Computed values

TaIr₃(100) on MgB₇(010) by r²SCAN+rVV10 (remark: this method failed a lab check: work of separation) => W_sep 3.20 J m⁻²
P42/mnm RuO2(100) on R-3 BiI3(01-12) by r²SCAN+rVV10 (remark: this method failed a lab check: work of separation) => W_sep 0.466 J m⁻²
Fm-3m LaN(100) on Pnma Sb2S3(100) by r²SCAN+rVV10 => W_sep 0.547 J m⁻², minimum interfacial distance 3.06 angstrom, interface dipole potential -1.08 eV
Ca₂Hg intermetallic in Pnma, #62 by r²SCAN => net magnetization 0.0 Bohr magnetons per atom
Ga₂Se₃(010) covered by CoPt(100) by r²SCAN+rVV10 with HSE06 band edges (remark: this method failed a lab check: a barrier's change between two metals on one substrate) => n-SBH 1.19 eV, p-SBH 0.865 eV
CaBr₂(100)/BAs(100) heterostructure by r²SCAN+rVV10 with HSE06 band edges => valence-band edge of CaBr₂ above that of BAs -2.92 eV, conduction-band edge of CaBr₂ above that of BAs 1.21 eV
K₂Te(110)/La₂TiO₅(100) heterostructure by r²SCAN+rVV10 with HSE06 band edges => valence-band edge of K₂Te above that of La₂TiO₅ 2.09 eV, conduction-band edge of K₂Te above that of La₂TiO₅ -0.226 eV
AuBr(001)/Ge(100) heterostructure by r²SCAN+rVV10 with HSE06 band edges => valence-band edge of AuBr above that of Ge -1.67 eV, conduction-band edge of AuBr above that of Ge 0.165 eV
Pm-3m YAg(100) on R-3m Ti5Al2C3(0001), fit 2 by r²SCAN+rVV10 => W_sep 3.18 J m⁻², minimum interfacial distance 2.70 angstrom, Φ(YAg) − Φ(Ti₅Al₂C₃) -0.733 eV
Cu(001) deposited on KMgF₃(110) by r²SCAN+rVV10 (remark: this method failed a lab check: a work of adhesion's change between two substrates) => W_sep 0.540 J m⁻², work of adhesion W_ad (at most 2γ_metal) 0.543 J m⁻², contact angle θ 137 °
2D heterostructure ZrSe₂/PtSSe by r²SCAN+rVV10 with HSE06 band edges => conduction-band edge of ZrSe₂ above that of PtSSe -0.963 eV
CdZnO (Cd content 12.5%)–MgZnO (Mg content 18.75%) heterointerface on a (0001) ZnO substrate by HSE06 + spin-orbit coupling => conduction-band edge of Mg₀.₁₈₇₅Zn₀.₈₁₂₅O above that of Cd₀.₁₂₅Zn₀.₈₇₅O 0.551 eV, calculated energy gap of Cd₀.₁₂₅Zn₀.₈₇₅O 2.12 eV, calculated energy gap of Mg₀.₁₈₇₅Zn₀.₈₁₂₅O 2.86 eV
Ti₈N₅ (titanium nitride) in P4̄m2, #115 by r²SCAN => cell volume per atom 12 Å³ per atom
TiAlN₂(001) [rock salt (100)] on FePt(001) by r²SCAN+rVV10 => W_sep 3.09 J m⁻², minimum interfacial distance 2.24 angstrom, Φ(TiAlN₂) − Φ(FePt) -3.40 eV
I4/mcm CoSn2(101) on P-3m1 MgAl2C2(10-11), fit 2 by r²SCAN+rVV10 => minimum interfacial distance 2.06 angstrom, interface dipole potential 1.32 eV
R-3m PtCoO2(0001) on Cmcm NaAlF4(010) by r²SCAN+rVV10 with HSE06 band edges (remark: this method failed a lab check: a barrier's change between two metals on one substrate) => n-SBH 2.45 eV, p-SBH 6.84 eV
NbB(010) on Bi₂Te₂Se(0001) by r²SCAN+rVV10 => minimum interfacial distance 2.76 angstrom, interface dipole potential -0.354 eV
Cr(110) on Hf-ended SrHfO3(101) (orthorhombic perovskite structure) by r²SCAN+rVV10 (remark: this method failed a lab check: a work of adhesion's change between two substrates) => W_sep 2.03 J m⁻², work of adhesion W_ad (at most 2γ_metal) 2.03 J m⁻², contact angle θ 111 °
P213 PdGa(110) on Pm-3m TbZn(110) by r²SCAN+rVV10 => W_sep 3.16 J m⁻², minimum interfacial distance 2.54 angstrom, Φ(PdGa) − Φ(TbZn) 0.863 eV
TiO₂(110) (P4₂/mnm)/MoSe₂(0001) heterostructure by r²SCAN+rVV10 with HSE06 band edges => valence-band edge of TiO₂ above that of MoSe₂ -2.45 eV, conduction-band edge of TiO₂ above that of MoSe₂ -0.482 eV
Pa-3 PdAs2(100) on P63/mmc Ru(10-10) by r²SCAN+rVV10 => W_sep 3.44 J m⁻², minimum interfacial distance 2.40 angstrom, Φ(PdAs₂) − Φ(Ru) 0.343 eV
Ta₆S(101̄) on triclinic HfZrO₄(001) [baddeleyite (001)] by r²SCAN+rVV10 (remark: this method failed a lab check: work of separation) => W_sep 2.34 J m⁻²
SiC₂N₄(110) on BeS(110) by r²SCAN+rVV10 => W_sep 0.815 J m⁻², minimum interfacial distance 1.58 angstrom, interface dipole potential -0.0957 eV